Computed values

We ran DFT (PBEsol) on CaMgAg3AuIn2 (Cm) and found that its average volume per atom is 20 Å³/atom.
We ran DFT (PBEsol) on the Ir2Ni (001) surface (Pnma, No. 62) (15.8 Å thick film) and found that its work function Φ is 5.1 eV.